Calculated properties

## tetragonal La2AsSe in #123
DFT-r2SCAN results
E_f: -2.11 eV per atom

## orthorhombic HgZnS2 in #31
TPSSh results
calculated energy band gap: 1.29 eV

## Ba2AlO3Br in P4/nmm
PBEsol+D3(BJ) results
remark: doubtful: it includes the strain energy of another functional's geometry
E_f: -3.01 eV per atom

## trigonal Mg3Cd3Se2Te4 in #156, (0001) biaxial strain, ε = +1%
DFT-r2SCAN results
remark: without LO-TO splitting
highest Γ-point phonon frequency: 299 1/cm